DFT results

Within r²SCAN+rVV10, SrMg2As2 (0001) (P-3m1) on MnPS3 (001) (C2/m) is found to have a work of separation W_sep of 0.283 J/m^2, a shortest nearest-neighbor distance across the interface of 2.89 Å and an interfacial dipole energy of 0.0135 eV.
Within r²SCAN+rVV10, Pd2Si (10-10) (P-62m) on NbN (100) (Fm-3m) is found to have a work of separation W_sep of 2.13 J/m^2, a shortest nearest-neighbor distance across the interface of 2.18 Å and a contact potential difference V_CPD of 1.55 eV.
Within r²SCAN+rVV10, BaSnO3 (100) (Pm-3m) on NaYS2 (0001) (R-3m), coincidence cell 3 is found to have a work of separation W_sep of 1.04 J/m^2, a shortest nearest-neighbor distance across the interface of 2.31 Å and an interfacial dipole energy of 1.80 eV.
Within r²SCAN+rVV10, F-43m InP(111)B on P-6m2 InSe(0001) is found to have a work of separation W_sep of 0.352 J/m^2, a shortest nearest-neighbor distance across the interface of 2.69 Å and an interfacial dipole energy of 0.227 eV.
YF3 (010) (Pnma) on HfO2 (110) (Fm-3m) was studied in r²SCAN+rVV10, where its work of separation W_sep equals 1.27 J/m^2, its shortest nearest-neighbor distance across the interface equals 2.03 Å and its interfacial dipole energy equals 0.654 eV.
Ti5Al2C3 (0001) (R-3m) on C (0001) (P6_3/mmc) was studied in r²SCAN+rVV10, where its work of separation W_sep equals 2.34 J/m^2, its shortest nearest-neighbor distance across the interface equals 2.21 Å and its contact potential difference V_CPD equals 0.476 eV.
Mo3Si (100) (Pm-3n) on NiMnSb (111) (F-43m), coincidence cell 2 was studied in r²SCAN+rVV10, where its work of separation W_sep equals 3.59 J/m^2, its shortest nearest-neighbor distance across the interface equals 2.38 Å and its contact potential difference V_CPD equals 0.267 eV.
Within r²SCAN+rVV10, I-42d CuGaSe2(101) on R-3c Al2O3(01-12) is found to have a work of separation W_sep of 0.468 J/m^2, a shortest nearest-neighbor distance across the interface of 1.99 Å and an interfacial dipole energy of 0.484 eV.